Simulation summary

| Formula | Space group | Case | Theory | Outer atoms move out from slab middle (Ga) [Å] |
|---|---|---|---|---|
| CoGa2Al (001) surface | Cmcm | outermost layer Ga, subsurface CoAl | r2SCAN meta-GGA | -0.06 |